TASK predicts that an O vacancy with 2 N in place of 2 O beside it near the interface of amorphous HfO2 on amorphous InGaZn4O7 (0.6 Å into the amorphous InGaZn4O7 from interface 1) (remark: one site in one model; one charge is only metastable; the glass itself may hold the carrier; the defect moves or rebonds away from this site; a nearby site is lower; a lower state of another sort isn't counted; includes a wider rearrangement of the stack; an unsure charge correction; the same calculation in HSE06 missed its lab check) has a thermodynamic transition level ε(+6/+5) relative to the valence band maximum of amorphous InGaZn<sub>4</sub>O<sub>7</sub> of 2.26 eV.

r2SCAN gives O-site N near the a-Al<sub>2</sub>O<sub>3</sub>/a-InGaZn<sub>4</sub>O<sub>7</sub> interface (d = 2.3 Å from interface 1 into a-Al<sub>2</sub>O<sub>3</sub>, local coordination 4 × Al) (remark: one site in one model; the glass itself may hold the carrier; includes a wider rearrangement of the stack; not converged with the cell's size; the same calculation in HSE06 missed its lab check) a thermodynamic transition level ε(+4/0) relative to the valence band maximum of amorphous InGaZn<sub>4</sub>O<sub>7</sub> of 0.89 eV.